In₂Al₂PSb₃ [#156] by HSE06 hybrid DFT -> theoretical band gap 0.24 eV
YOsGe3 [I4mm] by rev-vdW-DF2 -> bulk modulus B 102 GPa